crystal & case & functional & remark & 0 K thermochemical threshold energy [eV] \\
\hline
gas-phase electron-impact dissociative ionization SiHClBr + e⁻ → Cl⁺ + SiHBr + 2e⁻ & - & PBE0-D3(BJ)//ωB97X-D3(BJ) & not checked against measurements & 16.47 \\
gas-phase dissociative electron attachment e⁻ + SnCl3(NHtBu) → SnCl3⁻ + NHtBu & - & B2GP-PLYP-D3(BJ)//ωB97X-D3(BJ) & not checked against measurements & -1.21 \\
dipolar dissociation (DD) channel e⁻ + AsH$_2$(NCO) → [NCO]⁻ + [AsH$_2$]⁺ + e⁻ (gas phase) & - & B2GP-PLYP-D3(BJ)//ωB97X-D3(BJ) & not checked against measurements & 9.02 \\
the gas-phase dissociative ionization e⁻ + SbH2(SMe) → SbH(SMe)⁺ + H + 2 e⁻ & - & B2GP-PLYP-D3(BJ)//ωB97X-D3(BJ) & not checked against measurements & 9.92 \\
the gas-phase dissociative electron attachment e⁻ + HfMeCl2 → HfMeCl + Cl⁻ & - & r²SCAN-D4//ωB97X-D3(BJ) & not checked against measurements & 1.92 \\
gas-phase dissociative electron attachment e⁻ + MoCp(OMe)2 → MoCp(OMe) + OCH3⁻ & - & B2GP-PLYP-D3(BJ)//ωB97X-D3(BJ) & not checked against measurements & 1.73 \\
gas-phase electron-impact dissociative ionization e + GaHCl → GaH⁺ + Cl + 2e & - & B2GP-PLYP-D3(BJ)//ωB97X-D3(BJ) & not checked against measurements & 11.29 \\
gas-phase dissociative ionization e⁻ + GeH2(PMe3) → GeH2 + PMe3⁺ + 2 e⁻ & - & B2GP-PLYP-D3(BJ)//ωB97X-D3(BJ) & not checked against measurements & 9.22 \\
gas-phase dissociative electron attachment e⁻ + HfI(NMe2)3 → HfI(NMe2)2⁻ + NMe2 & - & B2GP-PLYP-D3(BJ)//ωB97X-D3(BJ) & not checked against measurements & 3.85 \\
gas-phase dissociative electron attachment e⁻ + IrCp(CO)(PMe3) → Ir(CO)(PMe3)⁻ + Cp & - & B2GP-PLYP-D3(BJ)//ωB97X-D3(BJ) & not checked against measurements & 3.05 \\
the gas-phase dissociative electron attachment e⁻ + Ir(Me-amd)(C2H4) → Ir(Me-amd)⁻ (rearranged) + C2H4 & Me-amd: N,N'-dimethylacetamidinato & r²SCAN-D4//ωB97X-D3(BJ) & not checked against measurements; includes a large, rough spin-orbit shift & 1.86 \\
reaction GaHFCl(g) + e⁻ → GaFCl⁻(g) + H(g) & - & CCSD(T)//ωB97X-D3(BJ) & not checked against measurements & 0.37 \\